{"compound": "amorphous ternary oxide containing gallium and zinc in a mole ratio of 1 to 5", "system": "Zn atom (bonded to 3 O; to 4 O without the defect; 2.11 Å from the defect) at an O vacancy (charge 0; the missing O was bonded to 2 Ga and 1 Zn; nearest metals Ga at 1.5 Å, Ga at 1.5 Å, Zn at 2.1 Å, Zn at 3.0 Å and Zn at 3.4 Å)", "method": "LAK on r2SCAN geometries", "remark": "such values missed their lab check; a learned potential made the glass", "C_Q (e²qQ/h) of ⁶⁷Zn [MHz]": 40.5}
{"compound": "amorphous ternary oxide containing gallium and zinc in a mole ratio of 1 to 1", "system": "Zn atom (bonded to 4 O at 1.91 to 2.11 Å), defect-free quenched configuration #4", "method": "HSE06 on r2SCAN geometries", "remark": "such values missed their lab check; a learned potential made the glass", "C_Q (e²qQ/h) of ⁶⁷Zn [MHz]": -32.5}